Computed values

crystal & space group & system & method & result \\
\hline
tetragonal PdIrNb2 & No. 123 & - & DFT (r2SCAN) & density of states N(E) averaged over approximately E_F ± 0.2 eV 0.744 states/eV per atom; average band velocity magnitude at E_F 5.179 10⁵ m/s; Drude ħω_p (rms average over x, y and z) 6.522 eV; in-plane Drude plasma frequency 6.984 eV; Drude plasma frequency for light polarized along c 5.483 eV; mean ρ_0 × λ over crystal directions 6.973 10⁻¹⁶ Ω m² \\
tetragonal Pd5ScSi & No. 123 & - & DFT (r2SCAN) & density of states N(E) averaged over approximately E_F ± 0.2 eV 0.166 states/eV per atom \\
V4WRu & Cmmm & -3% biaxial strain in the (001) plane, other dimensions held & MS-PBEl & density of states N(E) averaged over approximately E_F ± 0.2 eV 0.464 states/eV per atom \\
tetragonal AlZnPdRh & No. 99 & - & rSCAN & density of states N(E) averaged over approximately E_F ± 0.2 eV 0.297 states/eV per atom; average band velocity magnitude at E_F 6.176 10⁵ m/s \\